amorphous Si58Al42 oxynitride with 55% N | r2SCAN+rVV10 (remark: a learned potential made the glass; this method failed its lab check; its conductivities tend to be low) | Allen–Feldman thermal conductivity κAF at 300 K: 1.30 W/(m K) | thermal diffusivity at 300 K: 0.607 mm²/s
Si₃₆.₃Y₂.₃O₃₁.₉N₂₉.₅ glass | r2SCAN+rVV10 (remark: a learned potential made the glass; this method failed its lab check; its conductivities tend to be low) | Allen–Feldman thermal conductivity κAF at 300 K: 1.05 W/(m K) | thermal diffusivity at 300 K: 0.539 mm²/s
amorphous Zr64Al17Hf14La5 oxynitride with 38% N | r2SCAN+rVV10 (remark: a learned potential made the glass; this method failed its lab check; its conductivities tend to be low) | Allen–Feldman thermal conductivity κAF at 300 K: 0.894 W/(m K) | thermal diffusivity at 300 K: 0.380 mm²/s
non-crystalline Si0.8B0.2O0.391N1.006 | r2SCAN+rVV10 (remark: a learned potential made the glass; this method failed its lab check; its conductivities tend to be low) | Allen–Feldman thermal conductivity κAF at 300 K: 1.23 W/(m K) | thermal diffusivity at 300 K: 0.621 mm²/s